According to r2SCAN, the (11-20) surface plane of LuY2LaO6 in P3m1 (7.4-Å-thick slab) has an EA of 1.15 eV. At the HSE06@PBE level, ordered W0.5Mo0.5O3 in Pm shows a calculated minimum vertical band gap of 3.983 eV. At the PBEsol level, the (11-20) surface of Sc2OSSe in P63mc (5.3 Å film) shows a surface energy σ of 0.90 J m⁻². According to PBE, the (110) surface plane of rocksalt ZrN in Fm-3m (9.8-Å-thick slab) has a mean density of states in a window of roughly ±0.2 eV centred on EF of 0.374 states/eV per atom. According to PBEsol, NaCl-type SnAs has a formation energy of -0.10 eV/atom. According to PBE, a free-standing 2D crystal of TiSTe (biaxial strain ε∥ = +1%) has a calculated energy separation between the highest filled and lowest empty states of 0.000 eV. According to SevenNet-l3i5 (machine-learned potential), Ca4Mg3PbGe4 in P-43m has a cell volume per atom of 26.7 A^3/atom. According to PBE+D3(BJ), a neutral vacant tungsten site in 2H-WSe2 (24-atom supercell at +0.8% (0001) epitaxial strain) has an average outward displacement of the defect's nearest neighbors of -0.024 angstrom and a largest displacement of a host atom of 0.066 angstrom. At the PBE0+D4 level, oxygen at the nitrogen position in a sheet of BN (1 of 16 replaced) shows a calculated widest band gap in the vicinity of the Fermi level of 5.711 eV, a calculated energy separation between the highest filled and lowest empty states of 0.000 eV, a total magnetic moment per cell of 1 μB and a largest on-site spin moment of 0.051 μB. At the PBE level, TaPbSi2C2Ge2 in P2 shows a cell volume per atom of 18.5 A^3/atom. At the PBEsol level, the (110) surface of chalcopyrite CuInS2 in I-42d (7.9 Å film) shows an EA of 4.51 eV. In experiments on CuInS2 (chalcopyrite, I-42d), the electron affinity is 4.04 eV. According to PBE, the (11-20) surface plane of ordered Ge0.75Sn0.25 in R3m (H-capped slab of thickness 6.4 Å) has a slab thickness between the outermost non-H nuclei of 4.319 angstrom and a shortest distance between non-H atoms of 2.476 angstrom.